We ran a mean-field microkinetic model on rev-vdW-DF2 (worse than guessing on published processes) on thermal ALD of Mo on Mo(110) using bis(ethylbenzene)molybdenum followed by O2 (doses: 10 Pa for 2 s then 100 Pa for 10 s, with 5 s purges, PhEt: ethylbenzene) (remark: this model missed its lab check; the model has no sink for the precursor's carbon, so any that stays limits growth; saturation is unsure, as dense layers rebuild the surface; no growth of Mo, with solid MoO2 favoured; that may be false, as this functional puts deposition too far uphill) and found that its net number of Mo atoms deposited per unit area per cycle at 100 °C is 0.00 atoms/nm².